{"compound": "Ti-Re-Al compound Ti5Re4Al", "space_group": "#83", "method": "DFT (r2SCAN)", "shear modulus G [GPa]": 86, "elastic modulus (E) [GPa]": 226}
{"compound": "Ca3TeO6", "space_group": "R-3", "method": "DFT (r2SCAN)", "net magnetic moment μ [μ_B/atom]": 0.00}
{"compound": "zirconium(IV) oxide (ZrO2)", "space_group": "#12", "method": "G0W0 with spin-orbit coupling", "calculated band gap E_g [eV]": 6.74, "experiment": "ZrO2 (phase not stated): band gap 5.8 eV (gate oxide)"}
{"compound": "Re-Ni compound ReNi", "space_group": "#123", "system": "(001) surface plane", "method": "DFT (r2SCAN)", "specific surface energy [J/m^2]": 3.16}
{"compound": "Ca1 Cr1 La1 O6 Ti1", "space_group": "#4", "method": "r2SCAN+U", "remark": "without LO-TO splitting", "top zone-centre optical mode [cm^-1]": 783}
{"compound": "Sr2SnO4", "space_group": "Imma", "method": "DFT (r2SCAN)", "κ_L along the highest-κ direction at 300 K (r2SCAN, BTE) [W/m-K]": 5.63}
{"compound": "AgMgGaSe3", "space_group": "Cm", "method": "hybrid DFT (HSE06)", "calculated smallest valence-to-conduction band separation at the same k-point [eV]": 1.36, "calculated band gap in the presence of spin-orbit coupling [eV]": 1.29}
{"compound": "AgCuSnTe3 (silver copper tin telluride)", "space_group": "#11", "method": "r2SCAN+rVV10", "mass density [g/cc]": 7.15, "energy above the lowest-energy combination of other phases [meV per atom]": 84, "atomisation energy per atom [eV atom⁻¹]": 3.13, "DOS(E_F) [per eV per atom]": 0.46}
{"compound": "As2 Ba1 Cu2 O8", "space_group": "#14", "method": "DFT (r2SCAN)", "maximum magnetic moment on an individual atom [μB]": 0.69, "magnetisation μ_0M [T]": 0.00, "E(lowest non-FM order) − E(FM) [meV per magnetic atom]": -13}
{"compound": "chalcopyrite cadmium silicon diarsenide(110) surface", "method": "r2SCAN+rVV10", "ionization potential (IP) [eV]": 5.45}
{"compound": "CsCl-type MnNi", "method": "DFT (r2SCAN)", "net magnetic moment μ [μ_B/atom]": 2.40}
{"compound": "Ca-Gd-Pt compound CaGdPt4", "space_group": "#216", "method": "r2SCAN, with independent particles", "imaginary refractive index k of the film at 193 nm": 1.57, "193 nm refractive index (RI) of the film": 1.59, "thickness for OD 3 at 193 nm [nm]": 69}
{"compound": "Mg3MoN4 (magnesium molybdenum nitride)", "space_group": "#31", "method": "r2SCANh, of the electrons alone, at long wavelengths", "Δn": 0.076, "n": 2.169}
{"compound": "CaCu2Si (calcium copper silicide)", "space_group": "#194", "method": "DFT (r2SCAN)", "shear modulus G [GPa]": 43.9, "elastic modulus (E) [GPa]": 110}
{"compound": "hexagonal dilithium peroxide", "space_group": "#194", "method": "PBE0", "ion-clamped dielectric constant": 2.66, "lowest optical phonon frequency at Γ [cm^-1]": 129, "maximum zone-center phonon frequency with LO-TO splitting [cm^-1]": 909}
{"compound": "ZnSc2Se4", "space_group": "Fd-3m", "method": "Slack's formula on r2SCAN's elastic constants", "lattice thermal conductivity at 300 K from the Slack model [W/m-K]": 2.49}